Task: estimate the RPBE result for a near-interface O vacancy in SiO2/4H-SiC(11-20) (3.2 Å into the amorphous SiO2 from interface 1, total charge 0, reaction: Si-Si + H2 → Si-H + H-Si) (remark: one path at one site in one model; may include a change elsewhere in the stack; not checked against measurements).
Answer: energy change from the isolated neutral site and gaseous H2 to the initial state 0.35 eV, transition-state energy, ETS, with the bare neutral site and H2 in the gas phase as the energy zero 2.96 eV and energy of the final state with respect to the neutral site plus free H2 0.61 eV

Q: What does r²SCAN ΔSCF on r²SCAN+rVV10 geometries give for a surface Zn atom (bonded to 3 O, and to O of the adsorbate; level with the adsorbate-free surface's top heavy atom) beside the adsorbed product of the step AlMe2(OiPr) → AlMe(OiPr)* + Me* on bare wurtzite ZnO(10-10) (coverage 0.75 per nm²) (remark: its lab check passed, but had no case like this; the product may have lower forms)?
A: The Zn 2p3/2 binding energy shift relative to the substrate peak is 0.13 eV, the Zn 2p3/2 CLS in the initial-state approximation, relative to the substrate peak is 0.01 eV and the final-state component of the Zn 2p3/2 CLS (referenced to the substrate line) is 0.12 eV.

Q: What does r²SCAN give for a Zn atom (bonded to 4 O at 1.91 to 2.02 Å) in amorphous In-Zn-O with In:Zn = 1:5 (quenched structure 5, no defects) (remark: such values missed their lab check; a learned potential made the glass)?
A: The electric quadrupole interaction constant C_Q(⁶⁷Zn) is -15.6 MHz and the EFG asymmetry parameter η is 0.44.

Task: estimate the r²SCAN+rVV10 result for the band of the skeletal bend at N bonded to two C and Hf (mixed with the rock of CH3 bonded to C; the highest in wavenumber of 3 such; one mode per cell) at the reacting site after the step O-H* + Hf(NEt2)4 → O-Hf(NEt2)3* + HNEt2 on hydroxylated α-cristobalite SiO2(101) (single silanols, 4.9 OH/nm²) (1.6 nm² supercell) (remark: not checked against measurements; the product may have lower forms).
Answer: IR intensity per cell with the field normal to the surface 3.1 km/mol

Task: estimate the r²SCAN on r²SCAN+rVV10 geometries result for a C atom (in CH3; bonded to 3 H, and to 3 Cu of the surface; one of 2 alike) of the adsorbed product of the step AlMe* → Al* + Me* (earlier: AlMe3 monomer dissociates at its bond to Me, then the fragment gives Me to the face) on pristine Cu(111) (at a coverage of 1.14/nm²) (remark: the product may have lower forms).
Answer: ground-state Bader charge of C -0.45 e, net Bader charge of the core-ionized carbon atom, core-hole charge included -1.20 e and screening electrons gained by the adsorbate with the core hole (Bader count, which overstates charge transfer) 0.68

Task: estimate the transition-state theory on PBEsol with r²SCAN+rVV10's prefactor result for an isolated Cr adatom at the B-type step (triangular microfacet) on Ag(111) (remark: the same calculation in r2SCAN+rVV10 missed its lab check on barriers; only a scale, as the barrier is under 3 kT).
Answer: on-terrace surface-diffusion hopping rate per path at 25 °C 3.4e+11 s⁻¹, on-terrace surface-diffusion hopping rate per path at 100 °C 4.6e+11 s⁻¹, on-terrace surface-diffusion hopping rate per path at 250 °C 6.6e+11 s⁻¹ and on-terrace surface-diffusion hopping rate per path at 400 °C 8e+11 s⁻¹

Task: estimate the r²SCAN result for a Zn atom (neighbours O at 1.95, 1.97 and 2.12 Å; H at 1.57 Å; nearest metal Zn at 2.79 Å; 1.57 Å from the defect) at interstitial H (charge -1; as H on metal; nearest metals Zn at 1.6 Å, Zn at 1.9 Å, Zn at 2.7 Å, Ga at 2.9 Å and Zn at 3.3 Å) in amorphous phase of In-Ga-Zn-O with 1:3:6 cation stoichiometry (remark: such values missed their lab check; a learned potential made the glass; usually not the lowest form at this charge; includes a lasting rearrangement of the glass).
Answer: electric quadrupole interaction constant C_Q(⁶⁷Zn) 28.2 MHz and EFG asymmetry parameter η 0.68

Q: What does r²SCAN give for the 4H polytype of SiC (P6₃mc) in which bismuth occupies 0.781% of the carbon sites (3.8×10²⁰ dopants per cm³) (dopants: neutral and periodic, site: hexagonal, neighbors: 4 Si, lattice: undoped r2SCAN, site symmetry: 3m, SOC: off) (remark: not checked against measurements; another form is close in energy, and other methods may prefer it; its carriers are neither clearly free nor bound)?
A: The calculated mean height above the valence band edge of the majority-spin impurity band in the forbidden gap is 0.26 eV, the calculated minimum energy E_min of the impurity-derived majority-spin gap states (vs. VBM) is 0.06 eV, the calculated upper limit of the majority-spin band of impurity gap states above the valence-band maximum (VBM) is 0.58 eV, the electron occupancy of the in-gap impurity band in the majority-spin channel is 100 %, the Bi contribution to the majority-spin impurity band in the band gap is 25 % and the projection of the spin-up (majority) in-gap impurity band onto the atoms adjacent to Bi is 13 %.

Task: estimate the binary-encounter-Bethe (BEB) theory on G0W0 levels//ωB97X-D3(BJ) result for gaseous ZrCl2(NEtMe) (name: dichloro(ethylmethylamido)zirconium) (remark: not checked against measurements).
Answer: total electron impact ionisation cross-section at 8 eV 0.160 Å², total electron impact ionisation cross-section at 10 eV 0.578 Å², total electron impact ionisation cross-section at 12 eV 1.31 Å², total electron impact ionisation cross-section at 15 eV 4.23 Å², total electron impact ionisation cross-section at 20 eV 9.53 Å² and total electron impact ionisation cross-section at 30 eV 16.7 Å²

Q: What does PBEsol on HSE06 geometries give for Al on Si's site next to Mg on Si's site in beta-Si3N4 (P63/m) (charge 0, spin 1/2, about C1 symmetry, nucleus: Si with 4 N at 1.72 to 1.74 Å, 1.73 Å from the atom with the most spin, mean of 2 alike)?
A: The atomic spin population (Voronoi partitioning) is 0.001 electrons.

Q: What does r²SCAN give for an O atom (bonded to 1 In and 3 Zn at 1.96 to 2.14 Å) in amorphous In-Zn oxide (In:Zn = 1:3) (defect-free, quenched sample 7) (remark: such values missed their lab check; a learned potential made the glass)?
A: The ¹⁷O C_Q is 1.75 MHz and the EFG asymmetry parameter η is 0.63.

Q: What does harmonic transition-state theory on optB88-vdW//rev-vdW-DF2 give for the surface reaction CH3OH_ads → CH2OH_ads + H_ads on Mo(321) with 1.2 × 10¹⁴ cm⁻² of preadsorbed C6H6 (1.67 nm² surface supercell) (remark: the same calculation in rev-vdW-DF2 missed its lab check on clean surfaces' barriers; any barrier to entering the layer is left out)?
A: The log₁₀ of the reaction probability per gas-surface collision at 300 °C, without blocking by the layer is -0.8.

Task: estimate the BEEF-vdW on rev-vdW-DF2 geometries result for an ordered monolayer of the carboxylic acid C9H18O2 (R-COOH → RCOO* + ½ H2, R = octyl) on bare β-Mo2N(001) (remark: not checked against measurements; r2SCAN+rVV10's magnetism here may be an artefact; the uncoated surface has a lower, rebuilt form; a small difference, which magnifies errors).
Answer: reaction energy per additional molecule as coverage goes from 3.69 to 5.54 nm⁻² (negative if favourable) -2.2 eV

Q: What does LAK on r²SCAN geometries give for a Ga atom (bonded to 4 O; 2.96 Å from the defect) at an O vacancy (charge 0; the missing O was bonded to 3 Ga; nearest metals Ga at 1.4 Å, Ga at 1.7 Å, Ga at 2.3 Å, Ga at 3.0 Å and Ga at 3.6 Å) in Ga2O3 in the amorphous state (remark: such values missed their lab check; a learned potential made the glass; the sign means little, as η is near 1)?
A: The ⁷¹Ga quadrupolar coupling constant C_Q is 15.5 MHz.

Task: estimate the r²SCAN with half a core hole result for an O atom (neighbours Zn at 1.99 Å (which has 4 O), Zn at 2.08 Å (4 O), In at 2.10 Å (5 O), In at 2.19 Å (6 O)) in amorphous InGaZnO4 of low density (5.24 g/cm³) (defect-free, quenched sample 6, 1 eV broadening, energy scale calibrated to ZnO's measured peak) (remark: not checked against measurements; a learned potential made the glass).
Answer: O K-edge σ_abs at peak 1 of 2 1.27 Mb and oxygen K-edge photoabsorption cross section at peak 2 of 2 0.84 Mb

Task: estimate the transition-state theory on r²SCAN+rVV10 with PBEsol's prefactor result for a single Pt adatom at a densely packed step edge of Ta(110) (remark: this method missed its lab check on barriers; the program warned about an electronic state; the slab's magnetism may be an artefact).
Answer: on-terrace surface-diffusion hopping rate per path at 25 °C 1.9 s⁻¹, on-terrace surface-diffusion hopping rate per path at 100 °C 440 s⁻¹, on-terrace surface-diffusion hopping rate per path at 250 °C 220000 s⁻¹ and on-terrace surface-diffusion hopping rate per path at 400 °C 6.9e+06 s⁻¹